We ran PBEsol on a sheet of WVS₂Se₂ (ΔL/L0 = +4% along the in-plane direction orthogonal to a shortest lattice vector, other dimensions clamped) (remark: doubtful) and found that its work function is 5.8 eV.

When Ag2Ta2P3Cl3 (Amm2) is calculated with SCAN (remark: doubtful: it includes the strain energy of another functional's geometry), the energy of formation is -0.4 eV per atom.

When cotunnite (plumbous chloride) ((010) biaxial strain, ε = +1.5%) is calculated with PBE0@PBE, the calculated smallest direct gap is 5.730 eV. Experimentally, unstrained PbCl2 (orthorhombic, Pnma) has a band gap of 4.88 eV (298 K).

When cinnabar-type mercury(II) selenide ((0001) biaxial strain, ε = +1.5%) is calculated with PBE+D3(BJ), the calculated band gap is 0.7 eV. In the lab, unstrained HgSe (F-43m) shows a band gap of 0.0 eV (zero-gap material).

When Na2TaNbO6 (R3) is calculated with SevenNet-0+D3(BJ) (machine-learned potential), the shear modulus (Hill average) is 56.43 GPa, the Young's modulus (Hill average) is 146.8 GPa, the elastic constant C11 is 217.1 GPa, the elastic constant C12 is 80.48 GPa, the elastic constant C13 is 79.80 GPa and the elastic constant C33 is 192.5 GPa.

We ran r2SCAN+D3(BJ) on 1T-TiSe2 (P-3m1) and found that its density of states within about 0.2 eV of the Fermi level is 0.204 states/eV per atom and its mean Fermi velocity is 3.470 10⁵ m/s.

When MnFePd6 (P4/mmm) is calculated with RPBE, the net moment is 1.1 μB per atom.

When PbFCl-type zirconium oxide sulfide (+3% [110] uniaxial strain, lateral dimensions fixed) is calculated with GW (G0W0@PBE), the calculated smallest direct gap is 1.668 eV.